crystal, symmetry, case, method, remark, ΔE_sub [eV]
Sc2TeSe, "R3m, No. 160", "iodine-for-tellurium substitution (ITe), 1-in-7 replacement", vdW-DF3-opt2, doubtful: it includes the strain energy of another functional's geometry, 0.7
GaB2P3, "Cm, No. 8", "arsenic-for-phosphorus substitution (AsP) (site 2 of 6), 1-in-12 replacement", PBEsol, -, 0.6
In3Ga4P6As, "Imm2, No. 44", "silicon-for-phosphorus substitution (SiP) (site 3 of 6), 1-in-12 replacement", r2SCAN, -, 1.9
LaAgOSe, "P4/nmm, No. 129", "cadmium-for-silver substitution (CdAg), 1-in-8 replacement", LDA, doubtful: it includes the strain energy of another functional's geometry, 0.8
NaCl-type InTe, -, "iron-for-indium substitution (FeIn), 1-in-16 replacement", LDA, doubtful: it includes the strain energy of another functional's geometry, 1.9
BaSrS2O8, "P-3m1, No. 164", "chlorine-for-oxygen substitution (ClO) (1-fold site), 1-in-24 replacement", HSE06, doubtful: it includes the strain energy of another functional's geometry, 3.1
ZnSiO3 ilmenite, -, "germanium-for-zinc substitution (GeZn), 1-in-8 replacement", AM05, -, 2.3
Ta2Ni2GeSi, Pmc21, "Al substituting for Si, 1 in 4", HSE06, doubtful: it includes the strain energy of another functional's geometry, 1.2
Fe3O4, Amm2, "Ga substituting for Fe (site 1 of 2), 1 in 18", r2SCAN+rVV10, doubtful: it includes the strain energy of another functional's geometry, -0.6
Nb2MoCN2, "P3m1, No. 156", "hafnium-for-niobium substitution (HfNb) (next to 3 C and 3 N), 1-in-8 replacement", SevenNet-l3i5 (machine-learned potential), -, -1.1
PdAl, "P213, No. 198", "tin-for-aluminum substitution (SnAl), 1-in-16 replacement", PET-MAD-S 1.6 (machine-learned potential), -, 1.2
Al8C3N4, "R-3m, No. 166", "selenium-for-carbon substitution (SeC) (4-fold site), 1-in-12 replacement", PBEsol, -, 0.8
anatase TiO2, "I41/amd, No. 141", "bismuth-for-titanium substitution (BiTi), 1-in-10 replacement", BEEF-vdW, -, 7.4
Pb7F12Br2, P-6, "Sn substituting for Pb (4-fold site), 1 in 14", r2SCAN+rVV10, -, 0.5
Hf3Ge2, P4/mbm, "Sn substituting for Hf (4-fold site), 1 in 18", PBEsol, -, 1.7
hexagonal Ti5Si3, -, "cobalt-for-silicon substitution (CoSi), 1-in-12 replacement", MACE-MPA-0 (machine-learned potential), -, 1.6
Pd4Ni2Ge2Si, "Amm2, No. 38", "iridium-for-palladium substitution (IrPd) (site 1 of 3), 1-in-16 replacement", PET-OMat-S (machine-learned potential), -, 0.5
HfGeO4, "P4/nbm, No. 125", "yttrium-for-hafnium substitution (YHf), 1-in-8 replacement", LDA, doubtful: it includes the strain energy of another functional's geometry, 2.3
B2 RuSi, -, "rhenium-for-silicon substitution (ReSi), 1-in-16 replacement", MACE-MPA-0 (machine-learned potential), -, 3.0
AuAl7, "Fm-3m, No. 225", "zinc-for-aluminum substitution (ZnAl) (next to 12 Al), 1-in-56 replacement", AM05, doubtful: it includes the strain energy of another functional's geometry, 0.3
hP12-WB2, "P63/mmc, No. 194", "tellurium-for-boron substitution (TeB) (site 2 of 3), 1-in-32 replacement", PBEsol, -, 10.4
YScPd4Sn2, "R-3m, No. 166", "indium-for-tin substitution (InSn), 1-in-8 replacement", r2SCAN+SOC, doubtful: it includes the strain energy of another functional's geometry, 0.0
wurtzite-stannite Cu2ZnSiS4, -, "iron-for-copper substitution (FeCu), 1-in-8 replacement", PBEsol, -, 1.1
A15 Nb3Ir, -, "zinc-for-iridium substitution (ZnIr), 1-in-8 replacement", r2SCAN+SOC, -, 2.0